{"compound": "monoclinic HfO2", "space_group": "P2_1/c", "system": "substitutional Os on the Hf site (OsHf), charge 0, spin 1, about C1 symmetry, nucleus: Hf with 7 O at 2.04 to 2.22 Å, 3.17 Å from the atom with the most spin", "method": "r²SCAN on HSE06 geometries", "atomic spin population (Voronoi partitioning) [electrons]": 0.002}
{"compound": "4H-SiC", "space_group": "P6_3mc", "system": "O-Mg pair (O(i)–Mg(Si)), 4H polytype, charge -1, spin 1/2, on the quasi-cubic site of Si, about Cs symmetry, nucleus: Si with 1 O at 1.63 Å and 3 C at 1.84 to 1.85 Å, 2.63 Å from the atom with the most spin", "method": "HSE", "atomic spin population (Voronoi partitioning) [electrons]": 0.015, "local s-channel spin population (PAW-sphere projection) [electrons]": 0.006, "p-projected spin magnetization within the atom's PAW sphere [electrons]": 0.010, "d contribution to the site's PAW-sphere spin magnetisation [electrons]": 0.003}